Task: estimate the r2SCAN result for RuYPO [P4/nmm] ((001) in-plane biaxial strain of +1%, no out-of-plane cell relaxation).
Answer: computed band gap 0.00 eV

Task: estimate the r2SCAN result for Co2Ag3Al2 [C2/m] (-2.4% biaxial strain in the (001) plane, other dimensions held).
Answer: computed band gap 0.00 eV

Q: What does LDA give for NbSi5C6 [P-4m2]?
A: The computed band gap is 0.00 eV.

Task: estimate the HSE06 result for CaSbO3 [R-3] (strained +3% in shear between [11-20] and [0001]).
Answer: computed band gap 2.54 eV

Q: What does HSEsol give for ordered Pd3Te0.5Se3.5 [Cm]?
A: The computed band gap is 0.00 eV.

Q: What does LDA give for a 2D sheet of GeSc2Se4?
A: The computed band gap is 0.00 eV.

Task: estimate the HSE06+D3(BJ) result for C8H7BrO2Ru [P-1].
Answer: computed band gap 3.75 eV

Task: estimate the r2SCAN result for RhLaSi2 [Cmcm] (+2% strain along the [010] axis, no transverse cell relaxation).
Answer: computed band gap 0.00 eV
Measurements on unstrained RhLaSi2 (oC16 (CeNiSi2 type), Cmcm) find a band gap of 0 eV (a metal, no gap).

Q: What does OFR2 give for Zn4In6Sr [P-6m2]?
A: The computed band gap is 0.00 eV.

Q: What does optB88-vdW give for ZnCaO2 [Pmmn]?
A: The computed band gap is 2.53 eV.

Q: What does RS-DDH give for HfCdN2 [I41/amd]?
A: The computed band gap is 1.32 eV.

Task: estimate the PBEsol result for Ga6AsP5 [C222].
Answer: computed band gap 1.36 eV

Q: What does PBEsol give for Pd3PtCu4 [P4/mmm] (P4/mmm order with 33% unlike pairs)?
A: The computed band gap is 0.00 eV.

Q: What does HSE06+D3 give for V2MgO2F8 [C2/m]?
A: The computed band gap is 5.49 eV.

Task: estimate the HSE06+D3(BJ) result for C10H10Br2N2 [P-1] (at 3 gigapascals).
Answer: computed band gap 2.00 eV

Q: What does PBEsol give for V2Ti3Si4 [P21/c]?
A: The computed band gap is 0.00 eV.

Q: What does HSEsol give for LuScSi2 [Amm2]?
A: The computed band gap is 0.00 eV.

Q: What does HSE06 give for BiMgKI6 [P312]?
A: The computed band gap is 3.60 eV.

Q: What does HSE06+D3 give for rhombohedral S?
A: The computed band gap is 3.43 eV.
As measured, S (Fddd) has a band gap of 2.6 eV (300 K).

Q: What does PBEsol+D3(BJ) give for PbHgBa [P63/mmc]?
A: The computed band gap is 0.00 eV.

Q: What does HSE06+D3(BJ) give for Al3Se2S [P3m1] (at 3 gigapascals)?
A: The computed band gap is 1.52 eV.

Task: estimate the PBEsol+DMFT result for InCoTiHf [P4mm] (-1% uniaxial deformation along [110]).
Answer: computed band gap 0.00 eV

Task: estimate the LDA result for C9H9ClO3 [P21] (at 2 gigapascals).
Answer: computed band gap 2.70 eV

Q: What does HSE06 give for ordered Sn1.5Ge1.5Cl8 [P1] (+1.5% uniaxial deformation along [100])?
A: The computed band gap is 2.46 eV.

Task: estimate the CAM-B3LYP result for HgMg2S2Te [Cm].
Answer: computed band gap 4.61 eV

Q: What does M06-SX give for Sc2CI2 [P-3m1] (-0.5% biaxial strain in the (0001) plane)?
A: The computed band gap is 0.82 eV.

Task: estimate the rSCAN result for WMn3O6 [R-3] (-1% uniaxial deformation along [11-20]) (remark: not the ground state).
Answer: computed band gap 1.03 eV

Q: What does rMS-RPBEl give for HfTiSe2Te2 [P3m1] (at 1.5 GPa)?
A: The computed band gap is 0.00 eV.

Task: estimate the r2SCAN result for HfTa2C [Cmmm].
Answer: computed band gap 0.00 eV

Task: estimate the LDA result for L12 Cu3Pt.
Answer: computed band gap 0.00 eV
When it is measured, the band gap is 0 eV (ordered L1_2, metallic, no gap).

Task: estimate the HISS result for PtRh2Sc3 [P4/mmm] ((001) in-plane biaxial strain of -3%, no out-of-plane cell relaxation).
Answer: computed band gap 0.00 eV

Task: estimate the rSCAN result for MgLiCuSnSTe3 [P1].
Answer: computed band gap 0.86 eV